amorphous InGaZnO_x (In/Ga/Zn molar ratio 2/1/3), O atom (bonded to 2 In and 2 Zn; 3.93 Å from the defect) at interstitial H (charge +1; as a hydroxyl; nearest metals Zn at 2.4 Å, In at 2.7 Å, In at 2.7 Å, Zn at 2.9 Å and Zn at 3.0 Å)
functional: r2SCAN
remark: not checked against measurements; a learned potential made the glass; without the cell's charged background, about 0.2 eV higher per unit of positive charge; with the core hole its sign may differ
initial-state O 1s core-level binding energy shift relative to the O average in the defect-free film: 0.18 eV
change in the atom's initial-state O 1s binding energy on introducing the defect: 0.37 eV

a-InGaZnO4, O atom (bonded to 2 In and 1 Zn; 2.97 Å from the defect) at an O vacancy holding one H (charge -1; as H on metal; the missing O was bonded to 1 In, 2 Ga and 1 Zn; nearest metals Zn at 1.9 Å, Ga at 1.9 Å, In at 2.5 Å, Ga at 2.9 Å and Ga at 3.1 Å)
functional: r2SCAN
remark: not checked against measurements; a learned potential made the glass; it may ionize in a larger cell; metals trap two of the electrons, and in HSE06 such forms are almost never as stable as charge +1; includes a lasting rearrangement of the glass; without the cell's charged background, about 0.2 eV higher per unit of positive charge; with the core hole its sign may differ
initial-state O 1s core-level binding energy shift relative to the O average in the defect-free film: -0.57 eV
change in the atom's initial-state O 1s binding energy on introducing the defect: 0.06 eV

amorphous In-Ga oxide (In:Ga = 3:1), O atom (bonded to 3 In and 1 Ga; 3.93 Å from the defect) at an O vacancy holding one H (charge +1; as H on metal; the missing O was bonded to 3 In and 1 Ga; nearest metals In at 2.0 Å, In at 2.1 Å, Ga at 2.1 Å, In at 2.7 Å and Ga at 3.7 Å)
functional: r2SCAN
remark: not checked against measurements; a learned potential made the glass; without the cell's charged background, about 0.2 eV higher per unit of positive charge; with the core hole its sign may differ
initial-state O 1s core-level binding energy shift relative to the O average in the defect-free film: -0.03 eV
change in the atom's initial-state O 1s binding energy on introducing the defect: 0.22 eV

In-Ga-O in the amorphous phase (In:Ga at. ratio 1:5), O atom (neighbours Ga at 1.88 Å (which has 4 O), Ga at 1.92 Å (4 O), In at 2.25 Å (5 O); H at 2.25 Å; 2.25 Å from the defect) at interstitial H (charge -1; as H on metal; nearest metals Ga at 1.7 Å, In at 1.8 Å, Ga at 2.3 Å, In at 2.8 Å and Ga at 3.6 Å)
functional: r2SCAN
remark: not checked against measurements; a learned potential made the glass; usually not the lowest form at this charge; without the cell's charged background, about 0.2 eV higher per unit of positive charge; with the core hole its sign may differ
initial-state O 1s core-level binding energy shift relative to the O average in the defect-free film: -0.18 eV
change in the atom's initial-state O 1s binding energy on introducing the defect: -0.45 eV